DFT results

ordered Mg0.2Cd0.4Hg0.4Te (space group Imm2, no. 44) | PET-OMat-S (machine-learned potential) | average volume per atom 36.2 Å³ per atom
In2Al4As5Bi (space group P3m1, no. 156), -2.25% equibiaxial strain in (0001) | DFT-HSE06 | average volume per atom 25.2 Å³ per atom